## RhPCl₂ in P3m1, No. 156, two-dimensional crystal, 1L
vdW-DF2 results
cleavage energy: 0.3 J m⁻²

## CdHgSeTe in P2, No. 3, Al on the Hg site (Al_Hg) (next to 2 Se and 2 Te), 1 in every 6 substituted
r2SCAN meta-GGA results
unit-cell parameter a: 7.270 Å
lattice parameter b: 4.456 Å
lattice parameter c: 10.42 Å
mean dopant-site bond length (CN = 4): 2.525 Å
change in average atomic volume: -1.738 %

## TiNbGe in P4/nmm, No. 129, (101) surface plane, thickness t = 9.7 Å
HSE06 hybrid DFT results
mean density of states in a window of roughly ±0.2 eV centred on E_F: 0.670 states/eV per atom

## Nb₃In in P4/mmm, No. 123, neutral Nb monovacancy (V_Nb) (14-fold site), niobium-rich, 32 atoms/cell
SOGGA results
remark: doubtful: it includes the strain energy of another functional's geometry
E_f: 3.4 eV

## Sr₂Pd₂In₃ in C2/m, No. 12, (001) surface plane, thickness t = 7.0 Å
rMS-RPBEl results
remark: doubtful
mean density of states in a window of roughly ±0.2 eV centred on E_F: 0.765 states/eV per atom

## ScZrPd₆ in P4/mmm, No. 123
r2SCAN meta-GGA results
remark: doubtful
mean density of states in a window of roughly ±0.4 eV centred on E_F: 0.287 states/eV per atom

## FePt₂ in P6₃/mmc, No. 194
DFT (PBEsol) results
mean density of states in a window of roughly ±0.2 eV centred on E_F: 0.779 states/eV per atom
electron spin polarization in an energy window around E_F: -57.16 %
largest local magnetic moment (spin contribution): 3.098 μB

## BaAuNiSn2 in P4/nmm, (100) surface, 7.0 Å film
r2SCAN meta-GGA results
mean density of states in a window of roughly ±0.2 eV centred on E_F: 0.627 states/eV per atom

## ScMoO₂ in R3̄m, No. 166, (112̄0) surface plane, thickness t = 7.6 Å
HSE06 hybrid DFT results
remark: doubtful: a missing or small moment may come from starting with too little spin, or none
WF: 1.7 eV

## Sc4ZrNi2Bi in Fmmm, Sn substituting for Bi, 1 in 4
r2SCAN+SOC results
remark: doubtful: it includes the strain energy of another functional's geometry
substitutional energy: -0.1 eV

## Sb4Te3 in C2/m, Sn substituting for Sb (site 4 of 4), 1 in 24
HSE06+D3(BJ) results
substitutional energy: -0.5 eV

## LaPtGe3 in P2/m, (100) surface, 8.5 Å film
HSE06 hybrid DFT results
remark: doubtful: it includes the strain energy of another functional's geometry
surface energy γ: 1.1 J m⁻²

## Zn₂Al₃ in P3̄m1, No. 164, neutral antisite Zn on the Al sublattice (Zn_Al) (next to 6 Al and 6 Zn), supercell of 35 atoms
r2SCAN meta-GGA results
mean outward NN displacement Δr around the defect: -0.013 Å
greatest distance moved by any host atom: 0.014 Å

## CdHg₇S₄Se₄ in Pm, No. 6, neutral antisite S on the Se sublattice (S_Se) (site 1 of 4), supercell of 32 atoms
GAM results
theoretical gap between the highest occupied and lowest unoccupied levels: 0.000 eV

## Zr₂NiGe₂ in C2/m, No. 12, (001) surface plane, thickness t = 8.5 Å
r2SCAN meta-GGA results
mean NN distance: 2.533 Å
film thickness t from the outermost nuclear positions: 6.805 Å
minimum distance between any two atoms: 2.323 Å

## La₃Pt₂Cu₄ in C2/m, No. 12, (110) surface plane, thickness t = 7.9 Å
DFT (PBEsol) results
mean density of states in a window of roughly ±0.2 eV centred on E_F: 0.626 states/eV per atom

## HfNbNi2Si4 in P4mm
HSE06 hybrid DFT results
theoretical bandgap: 0.0 eV

## InNiSb in F4̄3m, No. 216
r2SCAN meta-GGA results
theoretical bandgap: 0.0 eV

## SnGeSSe₃ in P2₁/m, No. 11, two-dimensional crystal, 1L
MACE-MPA-0+D3(BJ) (machine-learned potential) results
cleavage energy: 0.4 J m⁻²

## Pd₂NiAu in P4/mmm, No. 123, Zn on the Au site (Zn_Au), 1 in every 8 substituted
r2SCAN meta-GGA results
remark: doubtful: it includes the strain energy of another functional's geometry
substitutional energy: -0.8 eV

## Sc₃VRu₄ in R3̄m, No. 166, W on the vanadium site (W_V), 1 in every 4 substituted
BEEF-vdW results
mean density of states in a window of roughly ±0.4 eV centred on E_F: 0.569 states/eV per atom

## FrMnBr3 in P63/mmc, (10-10) surface, 19.8 Å film
r2SCAN meta-GGA results
remark: not the ground state
theoretical bandgap: 2.4 eV

## HfCoAl in P6̄2m, No. 189
PET-OMat-S (machine-learned potential) results
remark: without LO-TO splitting
highest optical phonon frequency at Γ: 336 cm⁻¹

## Sr₅Si₄, (010) thin film, thickness of about 7 Å, with substitution of the outermost Sr by Ca
r2SCAN meta-GGA results
mean density of states in a window of roughly ±0.2 eV centred on E_F: 0.589 states/eV per atom

## MgAu₅Ag₂ in C2/m, No. 12, Cd on the Mg site (Cd_Mg), 1 in every 4 substituted
PET-OMAD-S (machine-learned potential) results
substitutional energy: 1.1 eV

## Ni₁₀Sn₃ in P6₃/m, No. 176
DFT-LDA results
mean density of states in a window of roughly ±0.4 eV centred on E_F: 1.207 states/eV per atom

## Ba₇BiSb₂O₂ in I4/mmm, No. 139
DFT (PBEsol) results
mean density of states in a window of roughly ±0.4 eV centred on E_F: 0.484 states/eV per atom

## Ac₂Cu₂O₅ in C2/m, No. 12
r2SCAN meta-GGA results
unit-cell parameter a: 13.33 Å
lattice parameter b: 4.149 Å
lattice parameter c: 5.200 Å
crystal density: 7.983 g/cm^3
mean NN distance: 2.044 Å
β (conventional cell): 107.0 °

## CdInSbSe in R3m, No. 160
LAK results
remark: doubtful: it includes the strain energy of another functional's geometry
enthalpy of formation: -0.5 eV atom⁻¹

## La₃Co₂Ga₃ in C2/m, No. 12, (010) surface plane, thickness t = 4.4 Å
HSE06 hybrid DFT results
WF: 2.6 eV

## In₅AsSb₄ in Cm, No. 8, (010) surface plane, thickness t = 4.6 Å
DFT (PBEsol) results
CBM depth below vacuum: 3.8 eV

## Hf2AsP in R-3m
MACE-MPA-0 (machine-learned potential) results
lowest zone-centre optic mode frequency (negative when imaginary): 77.12 cm⁻¹